Calculated properties

According to HSE06, H interstitial (H_i) near the interface, o-Hf₀.₅Zr₀.₅O₂(100) on a-SiO₂ (within amorphous SiO₂, 2.7 Å off interface 2, attached to 1 O in charge state q = +1, to 1 Si and 1 Zr in charge state q = -1) (remark: one site in one model; a metastable level; its depth differs with its charge; this method missed its lab check; includes rebonding) has a vertical level above valence band of orthorhombic Hf0.5Zr0.5O2 (charge -1 to 0) of 0.08 eV, a relaxation energy after the vertical transition from charge -1 to 0 of 2.26 eV and a configuration-coordinate difference ΔQ between the 0 and -1 charge states of 4.9 amu^½ Å.